Simulation summary

Q: What does hybrid DFT (HSE06) give for vanadium on the zinc site in ZnO (ground-state structure at each charge state q) (remark: not checked against measurements)?
A: The algebraically smallest eigenvalue of Pij, the elastic dipole tensor, in the +3 charge state with EF at the valence-band edge (positive if the crystal expands) is 11.2 eV, the intermediate principal value of the elastic dipole tensor (positive = expansive) for charge state +3, Fermi level at the VBM is 15.2 eV and the largest principal value of the elastic dipole tensor in charge state +3 with the Fermi level at the VBM (positive for lattice expansion) is 15.2 eV.

Task: estimate the hybrid DFT (HSE06) result for magnesium on the hafnium site adjacent to silicon on the hafnium site (Mg_Hf–Si_Hf) in m-HfO₂ (ground-state structure at each charge state q) (remark: not checked against measurements).
Answer: algebraically smallest eigenvalue of Pij, the elastic dipole tensor, in the -2 charge state with EF at the valence-band edge (positive if the crystal expands) -9.3 eV, intermediate principal value of the elastic dipole tensor (positive = expansive) for charge state -2, Fermi level at the VBM 0.8 eV and largest principal value of the elastic dipole tensor in charge state -2 with the Fermi level at the VBM (positive for lattice expansion) 7.8 eV

Q: What does DFT (r2SCAN) give for La on Al's site next to a vacancy of O in alpha-Al2O3 (R-3c) (in its lowest form at each charge) (remark: the supercell may bias an open shell's anisotropy; not checked against measurements)?
A: The algebraically smallest eigenvalue of Pij, the elastic dipole tensor, in the +1 charge state with EF at the valence-band edge (positive if the crystal expands) is 20.1 eV, the intermediate principal value of the elastic dipole tensor (positive = expansive) for charge state +1, Fermi level at the VBM is 21.1 eV and the largest principal value of the elastic dipole tensor in charge state +1 with the Fermi level at the VBM (positive for lattice expansion) is 26.7 eV.

Q: What does DFT (r2SCAN) give for sulfur on the silicon site adjacent to a missing silicon atom (S_Si–V_Si) in β-SiC (in the lowest-energy configuration along its migration path) (remark: not checked against measurements)?
A: The algebraically smallest eigenvalue of Pij, the elastic dipole tensor, in the +1 charge state with EF at the valence-band edge (positive if the crystal expands) is -33.0 eV, the intermediate principal value of the elastic dipole tensor (positive = expansive) for charge state +1, Fermi level at the VBM is -6.0 eV and the largest principal value of the elastic dipole tensor in charge state +1 with the Fermi level at the VBM (positive for lattice expansion) is 1.9 eV.